We ran r2SCAN on an O atom (bonded to 1 In and 3 Zn; 3.36 Å from the defect) at an O vacancy (charge +2; the missing O was bonded to 1 In, 1 Ga and 1 Zn; nearest metals Zn at 2.1 Å, Ga at 2.7 Å, In at 2.9 Å, Zn at 3.4 Å and Ga at 3.5 Å) in amorphous InGaZnO_x (In/Ga/Zn molar ratio 1/2/1) (remark: such values missed their lab check; a learned potential made the glass; includes a lasting rearrangement of the glass) and found that its quadrupole coupling C_Q of ¹⁷O is -1.56 MHz and its field-gradient asymmetry η is 0.63.
When an isolated Br⁰–La⁰ atom pair (lowest-energy state found, zero impact parameter, as a function of c.m. collision energy) is calculated with scalar-relativistic PBE0 (remark: not checked against measurements), the distance of closest approach (at 1000 eV) is 0.689 Å and the distance of closest approach (at 3000 eV) is 0.4854 Å.
We ran a collision-limit estimate on r2SCAN-D4//PBE0-D3(BJ) on the gas-phase reaction Ca(OAc)2 → Ca(OAc) + OAc (remark: not checked against measurements) and found that its log10 of an upper bound on the high-pressure rate constant in s⁻¹ (200 °C) is -37.9, its log10 of an upper bound on the high-pressure rate constant in s⁻¹ (300 °C) is -27.9 and its log10 of an upper bound on the high-pressure rate constant in s⁻¹ (400 °C) is -20.8.
We ran r2SCAN+rVV10 on the reaction Zr(NMe2)4 → Zr(NMe2)3* + NMe2* (Zr(NMe2)4 = tetrakis(dimethylamido)zirconium) on clean Cu(111) (surface cell area 0.88 nm²) (remark: not checked against measurements) and found that its reaction energy (from the separated reactants to the adsorbed products, with the surface annealed) is -1.80 eV.
When the reactant complex of the gas-phase ligand exchange Rh(acac)3 + AlH3 → RhH(acac)2 + AlH2(acac) (singlet; acac: acetylacetonate) is calculated with PBE0-D3(BJ)//ωB97X-D3(BJ) (remark: not checked against measurements), the enthalpy at 298 K relative to the separated reactants is -92.2 kJ/mol.
We ran r2SCAN on the point defect Ta(i) in 4H-silicon carbide (4H polytype, charge +1, atom: Si with 3 C at 1.76 to 1.92 Å and 1 Ta at 2.26 Å, 2.3 Å from the defect) and found that its Bader charge of Si (ground state) is 2.31 e.
When the F(i)-H(i) complex in monoclinic hafnium dioxide (spin magnetic moments of 1 and 0 μB in charge states +1 and 0, respectively) is calculated with HISS (remark: such values missed their lab check), the emission width at 0 K (electron capture at charge +1) is 0.61 eV.
We ran r2SCAN on wurtzite-type AlN containing Si at 18.8% of cation sites and charge-balancing cation vacancies at 6.25% of cation sites (fully relaxed, single Al36Si9N48 SQS, single domain) (remark: not checked against measurements) and found that its elastic constant C11 is 380 GPa, its elastic constant C12 is 126 GPa, its elastic constant C13 is 97 GPa, its elastic constant C33 is 352 GPa and its elastic constant C44 is 115 GPa.
We ran r2SCAN on an O atom (bonded to 1 In and 2 Ga; 3.71 Å from the defect) at an O vacancy (charge 0; the missing O was bonded to 1 In and 2 Ga; nearest metals Ga at 1.4 Å, Ga at 2.0 Å, In at 2.1 Å, Ga at 3.4 Å and Ga at 3.4 Å) in amorphous In-Ga oxide (In:Ga = 1:2) (remark: such values missed their lab check; a learned potential made the glass) and found that its quadrupole coupling C_Q of ¹⁷O is -4.67 MHz and its field-gradient asymmetry η is 0.40.
We ran B3LYP-D4/C-PCM on the second intermediate in the aqueous oxidation of the Ge-Si bond of Ge(OH)3-SiH3 (a cluster model of SiGe) by peracetic acid (3 further explicit waters, etchant at 1 mol/L, multistep oxidation; at this point: with the bond whole) and found that its Ge-Si distance (bond to the leaving group) is 2.457 Å.
We ran r2SCAN+rVV10 on O/Ru(0001) with 1.3 O atoms nm⁻² adsorbed on the originally clean surface (0.76 nm² supercell) (remark: from a provisional projection) and found that its mean O-Ru ICOHP (added O bonded to 3 Ru, in an hcp hollow) is -3.66 eV and its mean O-Ru bond order ICOBI (added O bonded to 3 Ru, in an hcp hollow) is 0.49.
We ran r2SCAN on O interstitial in amorphous In-Ga-Zn-O (In:Ga:Zn = 5:1:3) (at a site where it rests at charge 0 as a peroxide ion, with O bonded to Zn at 2.02 Å, Zn at 2.03 Å, In at 2.40 Å, and O bonded to In at 2.13 Å, In at 2.14 Å, Fermi level at the conduction band minimum, against ½O2) (remark: a learned potential made the glass; not checked against measurements, and a related check on crystals missed; a single hole may be bound too weakly; one site in one model; includes a lasting rearrangement of the glass) and found that its formation energy (charge -1) is 0.29 eV.
We ran HSE06 on the Mg-Ga compound MgGa2 [P6_3/mmc, No. 194] (after r2SCAN structural relaxation) and found that its mean Fermi velocity is 10.1 ×10⁵ m/s.
When the reaction Ni(iPr-amd)* → Ni(CH3CH(CH2)NC(CH3)NCH(CH3)CH3)* + H* on Al/Ni-terminated NiAl(110) (iPr-amd: N,N'-diisopropylacetamidinate) is calculated with optB88-vdW//rev-vdW-DF2 (remark: the same calculation in rev-vdW-DF2 missed its lab check; the barrier may be too low, as DFT didn't follow the whole path), the activation barrier from the adsorbed reactant is 0.84 eV.
We ran HSE06 on r2SCAN geometries on a Ga atom (bonded to 4 O at 1.83 to 1.89 Å) in amorphous InGaZnO_x (In/Ga/Zn molar ratio 1/3/2) (pristine, quenched model 2) (remark: such values missed their lab check; a learned potential made the glass) and found that its quadrupole coupling C_Q of ⁷¹Ga is 16.2 MHz.
When the gas-phase dissociative electron attachment e⁻ + RuCpEt(CO) → RuEt(CO)⁻ + Cp is calculated with PBE0-D3(BJ)//ωB97X-D3(BJ) (remark: not checked against measurements; a ground state's spin is unsure), the thermochemical threshold energy at 0 K is 3.25 eV.
When C on Si's site next to Zr on Si's site in alpha-quartz SiO2 [P3221] (charge 0, C1 symmetry, atom: the defect's C, with 4 O as neighbours) is calculated with r2SCAN (remark: the structure may be metastable in r2SCAN), the single-atom (Einstein) wavenumber (stiffest axis, with all other atoms held) is 996 cm-1, the single-atom (Einstein) wavenumber (middle axis, with all other atoms held) is 959 cm-1 and the single-atom (Einstein) wavenumber (softest axis, with all other atoms held) is 914 cm-1.
When BaZrO3 in its perovskite form ((001) layer biaxially strained by -3%, I4/mcm space group, pseudocubic a axis no longer than b) is calculated with LDA (remark: the same calculation in PBEsol on the r2SCAN+rVV10 structure missed its lab check), the optical permittivity along a is 4.95, the optical permittivity along b is 4.95 and the optical permittivity along c is 5.02.
We ran rev-vdW-DF2 on surface-bound CH3CCH on silicon-terminated TaSi2(10-12) and found that its shortest bond from adsorbate C to surface Si is 1.86 Å, its shortest bond from adsorbate C to surface Ta is 2.45 Å, its C-H bond length within the adsorbate is 1.10 Å and its longest C-C bond length within the adsorbate is 1.51 Å.
We ran HSE06 on the point defect Co(Ga) in beta-gallia [C2/m, No. 12] (charge +1, spin 1/2, on the Ga site with 6 O at a mean 2.00 Å, about Cs symmetry, nucleus: O with 3 Ga at 1.91 to 2.10 Å and 1 Co at 1.95 Å, 1.95 Å from the atom with the most spin, mean of 2 alike) and found that its isotropic ¹⁷O hyperfine coupling a is -0.10 MHz, its axial ¹⁷O hyperfine coupling b (A∥ = a + 2b) is 5.45 MHz, its quadrupole coupling eQVzz/h of ¹⁷O is -4.18 MHz, its field-gradient asymmetry η is 0.61, its net spin on the atom (in its Voronoi cell) is -0.031 electrons and its net p spin on the atom (in its PAW sphere) is -0.029 electrons.
We ran B2GP-PLYP-D3(BJ)//ωB97X-D3(BJ) on the gas-phase dissociative electron attachment e⁻ + i-Si4H10 → SiH(SiH3)2 + SiH3⁻ (remark: not checked against measurements) and found that its thermochemical threshold energy at 0 K is 1.87 eV.
We ran PBEsol on rescaled r2SCAN geometries (VASP) on substitutional Ge on the As site at the (111) intrinsic stacking fault in GaAs (gallium(III) arsenide) [F-43m, No. 216] (net charge -1 e) (remark: not checked against measurements; uncertain by about 0.005 eV from the potential step across the fault) and found that its segregation energy (on the site nearest the fault plane, negative if bound, from the side of the polar fault on which the guest's energy is lower) is 0.022 eV and its segregation energy (on the lowest site near the fault, negative if bound, from the side of the polar fault on which the guest's energy is lower) is 0.010 eV.
When the Ga(Zn)-O(i) complex in InGaZnO4 (IGZO) [P2/m, No. 10] (-1 charge state, on the oxygen site having 2 bonds to gallium of 1.89–1.90 Å and 2 to zinc of 1.99–2.34 Å, gallium and zinc arranged in rows) is calculated with r2SCAN, the Bader charge of Ga (one atom 2.6 Å from the defect's centre) is 1.87 e, the Bader charge of O (mean over 2 atoms 2.8 Å from the defect's centre) is -1.31 e, the Bader charge of O (one atom 3.0 Å from the defect's centre) is -1.31 e, the Bader charge of Zn (one atom 3.2 Å from the defect's centre) is 1.37 e, the Bader charge of O (one atom 3.2 Å from the defect's centre) is -1.30 e and the Bader charge of O (mean over 2 atoms 3.6 Å from the defect's centre) is -1.31 e.
When the reaction P(SiH3)3(g) + Cl* → P(SiH3)2* + SiH3Cl(g) (exchange with a surface group; the two bonds swap partners) at a surface Ge atom on Cl-covered Ge(110) (1.36 nm² supercell) is calculated with transition-state theory on r2SCAN+rVV10 (remark: not checked against measurements; includes the strain of a crowded layer), the log10 of the rate of crossing the barrier in s⁻¹ (from the gas at 1 Torr, per free site, 300 °C) is -19.3, the log10 of the rate of crossing the barrier in s⁻¹ (from the gas at 1 Torr, per free site, 400 °C) is -16.6, the log10 of the rate of crossing the barrier in s⁻¹ (from the gas at 1 Torr, per free site, 500 °C) is -14.5, the log10 of the rate constant of crossing the barrier in s⁻¹ (from the adsorbed state, 300 °C) is -11.4, the log10 of the rate constant of crossing the barrier in s⁻¹ (from the adsorbed state, 400 °C) is -8.3 and the log10 of the rate constant of crossing the barrier in s⁻¹ (from the adsorbed state, 500 °C) is -6.0.
When the point defect Cl(i) in cubic boron arsenide [F-43m, No. 216] (under the most favourable growth conditions for the dopant, Δμ_Cl = -1.41 eV relative to the elemental phase) is calculated with r2SCAN with HSE06 band edges (remark: a lower state may be missing; not checked against measurements), the formation energy with Fermi level at valence band top (charge +1) is 6.95 eV and the formation energy with Fermi level in mid gap is 7.86 eV.
We ran r2SCAN on Al-V co-doped m-HfO2 (P21/c), 3.12 cat% Al and 3.12 cat% V (0 GPa, Hf30AlVO64 quasirandom supercell, single configuration) (remark: not checked against measurements) and found that its mean optical permittivity is 4.63.
When the third transition state in the aqueous oxidation of the Ge-Si bond of Ge(OH)3-SiH3 (a cluster model of SiGe) by HO2⁻ (3 further explicit waters, etchant at 1 mol/L, multistep oxidation; at this point: Si-O forms and H transfer) is calculated with B3LYP-D4/C-PCM, the Ge-Si distance (bond to the leaving group) is 4.199 Å and the magnitude of the imaginary frequency is 581 cm-1.
We ran r2SCAN+rVV10 on the band of the wag of NH2 bonded to Si (mixed with the Si-N stretch of NH2 bonded to Si; 4 modes per cell) at the reacting site before the step N-H* + MoO2Cl2 → N-MoO2Cl* + HCl on fully passivated Si(100)-2×1 with one NH2 on each dimer atom along one side of the row and one H on each along the other (1.2 nm² surface cell) and found that its share of the named motion in the band is 66 %.
When an Al atom (bonded to 3 N at 1.85 Å; 2.1 Å from the defect's centre; 1.2 Å into the Al0.25Ga0.75N from the interface at the N face (000-1) of GaN) at an N vacancy (charge +1; 0.9 Å into the GaN from the interface at the N face (000-1) of GaN) in a stack of pseudomorphic Al0.25Ga0.75N/GaN(0001) is calculated with PBEsol ΔSCF on HSE06 geometries (remark: atoms' shifts narrowly missed their lab check; one small model of the interface; the alloy is an ordered stand-in; the frozen core made Al's shifts 12% off in test molecules), the core-level Al 2p binding-energy shift (relative to the same atom without the defect) is 0.77 eV, the initial-state part of the Al 2p shift (relative to the same atom without the defect) is 1.09 eV and the final-state (screening) part of the Al 2p shift (relative to the same atom without the defect) is -0.32 eV.
We ran rev-vdW-DF2 on the reaction Al(CH3CH(CH2)CH3)Br2* → AlBr2* + CH3CH(CH2)CH3* on Al-terminated γ-TiAl(110) (remark: this method missed its lab check; the saddle has no imaginary mode on a rigid slab) and found that its activation barrier from the adsorbed reactant is 0.34 eV and its energy of the transition state relative to the gas-phase reactant is -1.62 eV.
When t-phase Hf0.5Zr0.5O2 (space group P42/nmc) with 12.5 cation% Sn (0 GPa, Hf14Zr14Sn4O64 quasirandom supercell, single configuration) is calculated with HSE06 on r2SCAN+rVV10 geometries (remark: not checked against measurements), the highest filled level relative to the polar Pca21 phase's (aligned at the anions) is -0.08 eV and the lowest empty level relative to the polar Pca21 phase's (aligned at the anions) is 0.06 eV.
We ran HSE06 + Boltzmann transport with a constant mean free path on calcium palladium silicide (Ca4Pd4Si3) [C2/c, No. 15] (structure optimized with r2SCAN, axes chosen so that a > c > b) (remark: the same calculation in r2SCAN missed its lab check) and found that its apparent carrier density from the size of the mean Hall coefficient at 295 K is 1.77 ×10²² cm⁻³ and its Hall mobility at 295 K per nm of mean free path is 1.13 cm²/(V s).